Calculated properties

1. 4H-silicon carbide, Ru dopant on a Si site (Ru_Si), polytype 4H, h-type Si site, defect charge +1, unpaired electrons: 1, carrier scattering omitted, 1E20 defects/cm3, temperature 300 K, relaxation-time approx.: r2SCAN + T-matrix and Boltzmann transport (remark: this method missed its lab check on dopants that give free carriers; the defect's scattering is probably a little low; leaves out scattering by the defect's spin or reorientation; rough, as its electronic state depends on the k-points; sensitive to a small gap between the defect's levels) phonon frequency at 50% cumulative lattice thermal conductivity 2.6 THz, phonon MFP at 50% thermal conductivity accumulation 1300 nm